Computed values

Formula & Space group & Case & Method & Remark & Result \\
\hline
La3Ni2Si3 & Cmcm & - & DFT (r2SCAN) & - & shear modulus 25 GPa; Young's modulus 67 GPa \\
Li5Ni3Ti2O10 & P-1 & - & r²SCAN+U & the magnetic order is undecided & magnetic moment 0.25 μB per atom \\
PtVO4 & Cmmm & - & r²SCAN+U & - & formation energy -1.62 eV per atom \\
tetragonal copper(I) sulfide & - & (102) slab & DFT (r2SCAN) & on (102), next to Cu & barrier to splitting adsorbed CH4 in r2SCAN 1.61 eV; energy of CH4's fragments side by side in r2SCAN 1.53 eV; transition-state energy for splitting CH4 in r2SCAN 1.54 eV \\
orthorhombic Zr$_{3}$CuS & Cmcm & (130) slab & DFT (r2SCAN) & - & surface energy 1.27 J/m² \\
tetragonal NiPd$_{4}$ & I4/mmm & - & DFT (r2SCAN) & - & energy of the cheapest swap of two unlike atoms 0.26 eV \\
Zr2TcCu & Fm-3m & - & DFT (r2SCAN) & - & magnetic moment 0.00 μB per atom \\
cubic HfNb$_{2}$Mo & Fm$\bar{3}$m & (111) slab & DFT (r2SCAN) & - & work function 3.54 eV \\
monoclinic ordered GeTe$_{0.5}$S$_{0.5}$ & P2$_{1}$/m & - & DFT (r2SCAN) & - & bulk modulus 22 GPa \\
tetragonal Ba$_{3}$Hf$_{2}$Se$_{7}$ & I4/mmm & - & G₀W₀@r²SCAN (with r²SCAN's spin-orbit coupling added) & - & theoretical least direct gap by G0W0 with spin-orbit coupling 1.55 eV; theoretical excess of the least direct gap over the band gap by G0W0 with spin-orbit coupling 0.24 eV \\
cubic Sr$_{4}$Bi$_{6}$O$_{19}$ & I23 & - & hybrid DFT (HSE06) & - & theoretical least direct gap 1.53 eV \\
chalcopyrite cadmium tin phosphide & I$\bar{4}$2d & (213) slab & r²SCAN+rVV10 & may be polar & surface energy 0.96 J/m² \\